ZrSnSe4 (zirconium tin selenide) (space group P2/m), ε_biax = +3% in the (100) plane, all other strains zero by DFT (LDA) -> strain energy 16.64 meV per atom, ⟨σ_∥⟩ (tension positive) 3.437 GPa
intermetallic Mn3Co3Pt2 (space group P-4m2), +1% [001] uniaxial strain, lateral dimensions fixed by PET-OMat-S (machine-learned potential) -> strain energy 0.940 meV per atom, uniaxial stress (tension positive) 2.054 GPa
Ta4SeTe, two-dimensional structure, uniaxially strained in-plane by +0.75%, normal to a shortest lattice vector by PET-OMAD-S (machine-learned potential) -> strain energy 0.566 meV per atom, 2D uniaxial stress σ (positive in tension) 1.250 N/m
8H-SiC, -1% strain applied along the [1-100] axis by Vashishta (force field) -> strain energy 1.084 meV per atom, uniaxial stress (tension positive) -3.360 GPa
TiO2-II (space group Pbcn), +1.6% [001] uniaxial strain, lateral dimensions fixed by DFT-PBE -> strain energy 2.654 meV per atom, uniaxial stress (tension positive) 5.518 GPa
R8 Ge, +2% (0001) biaxial strain by Tersoff (force field) -> strain energy 33.51 meV per atom, ⟨σ_∥⟩ (tension positive) 5.378 GPa
Cu3Ge (copper germanide) (space group P-6m2), +0.75% (0001) biaxial strain by PET-OMat-S (machine-learned potential) -> strain energy 0.867 meV per atom, ⟨σ_∥⟩ (tension positive) 1.390 GPa
Ge3Si3N8 (space group P-6), +1% strain applied along the [0001] axis by DFT-PBE -> strain energy 1.359 meV per atom, uniaxial stress (tension positive) 4.037 GPa